First-principles data

Q: What does DD-RSH-CAM give for F on O's site in RbOH·H2O (Cmc21) (site 4a at 0 0.16 0.49)?
A: The transition level (-/+) above Ev is 6.54 eV and the transition level (-/+) below Ec is 2.64 eV.

Task: estimate the r2SCAN with HSE06 band edges result for V_{Sc} in ScGeSbO6 (P4_2nm).
Answer: number of unpaired spins in charge state -2 1 and number of unpaired spins in charge state -3 0.00